Task: estimate the r²SCAN+rVV10 result for the reaction CH3* + H* → CH4(g) (recombinative desorption) at two bonded surface atoms (Ga-CH3 and N-H) on otherwise clean GaN(10-10) slab with a single In atom in the nearest like top site that has no bond to the site (lateral cell area of 1.32 nm²).
Answer: q_Bader of the reacting Ga atom at the TS 1.65 e, q_Bader of the reacting N atom at the TS -1.62 e, q_Bader of the reacting H atom at the TS 0.35 e and q_Bader of the reacting C atom at the TS -0.46 e